Simulation summary

PBE+D3 predicts that an ultrathin sheet of silicon disulfide (P2₁/c, monoclinic) (3L) has an EA of 3.4 eV.
PET-MAD-S 1.6+D3(BJ) (machine-learned potential) predicts that a sheet of Ga3TeSe2 (Cm) (2 layers) has a cleaving energy of 0.3 J m-2.
vdW-DF-cx gives Te substituting for Br (next to 1 Cr and 2 Cu) in CuCrBr4 (P2/m) (1 in 16) a DOS near E_F (about ±0.4 eV) of 0.545 states/eV per atom, a spin polarization near E_F of 59.15 %, a total magnetization of the cell of 11.01 μ_B and a maximum atom-resolved spin moment of 3.143 μ_B.
PET-OMAD-S (machine-learned potential) gives AlGa₃N₄ (Pm, monoclinic) a formation energy from the elements of -0.8 eV/atom.